Simulation summary

Within MACE-MPA-0 (machine-learned potential), CrFe$_2$Rh in I4/mmm is found to have an E$_f$ of 0.02 eV/atom. Within PET-OMAD-S (machine-learned potential), HfZrW2Ge2 in I4mm is found to have a lowest zone-center optical phonon frequency (negative if imaginary) of 87.14 1/cm. Within HSE06, AgCo$_4$Nb in F-43m (remark: doubtful: the run may have ended in a false, metastable or unconverged electronic or spin state; without LO-TO splitting) is found to have a top zone-centre optical mode of 349 1/cm. Within HSE06, P$_4$RuSn$_4$ in P1 is found to have a computed bandgap energy of 1.33 eV.